Formula & Space group & Theory & Remark & Result \\
\hline
TlYO2(NO3)2 & P2/c, monoclinic & r2SCAN+rVV10 & - & calculated band gap 1.97 eV \\
GaAs grown at 750 °C (anion share 0) with Be at a doping level of 10^17 cm⁻³ & - & r2SCAN & in holes, at the solubility limit & log10 of the doping limit per cm³ 19.59 \\